Calculated properties

r2SCAN gives Au2RuO6 (P-1, No. 2) a calculated energy band gap of 0.00 eV.

r2SCAN predicts that YMnGeO5 (C2/c) has a density ρ of 5.15 g cm⁻³, a ΔE vs. competing phases of 40 meV per atom and an E_coh of 5.76 eV atom⁻¹.

r2SCAN predicts that V2Ni3Si (P6_3/mmc, No. 194) has a largest atom-resolved magnetic moment of 1.28 μ_B, a net magnetization of 0.64 T, an absolute spin polarisation at the Fermi level of 2 % and a magnetic energy difference ΔE = E_other − E_FM (lowest-energy other order) of 10 meV per magnetic atom.

r2SCAN gives PtTi2O6 (P2_1/c, No. 14) a calculated E_g^dir of 1.59 eV.

r²SCAN+U gives Na8ZnMn2O3F8 (P3m1, No. 156) an E_f of -2.64 eV atom⁻¹.

r2SCAN gives La2NiO5 (C2/c, No. 15) a density ρ of 6.41 g cm⁻³, a ΔE vs. competing phases of 188 meV per atom and an E_coh of 5.88 eV atom⁻¹.

r²SCAN, Reuss's bound at 300 K predicts that Rb8Sr6Lu6SnTe7O42 (R-3, No. 148) has a bulk modulus (Reuss bound) at 300 K calculated with r²SCAN of 138.0 GPa.

r²SCAN+U+rVV10 gives CoInF7 (P1, No. 1) an E_f of -2.17 eV atom⁻¹.

r2SCAN predicts that Ba4CuInBi4 (Cm, No. 8) has an E_f of -0.85 eV atom⁻¹.

r2SCAN predicts that Ba6Ni3O10 (Immm, No. 71) has an occupied O p-band center of -2.24 eV.

r²SCAN+rVV10 gives a (010)-oriented surface of Hg2PoTe (Cmmm, No. 65) a surface formation energy of 0.19 J m⁻².

r2SCAN predicts that Zr2TiN4 (C2/m) has a V/N of 11.4 A^3/atom.

r²SCAN+rVV10 predicts that Sc2MnCo3 (P6_3/mmc, No. 194) has a compression modulus of 125 GPa.

PBEsol predicts that LaCoPt4 (P6/mmm, No. 191) has a net magnetization of 0.00 μ_B/atom.

r2SCAN gives SrLaYBiSe6 (P2_1/c, No. 14) an E_f of -1.72 eV atom⁻¹.

r2SCAN predicts that ZrTa2C2 (R-3m, No. 166) (spin-restricted) has a calculated energy band gap of 0.00 eV.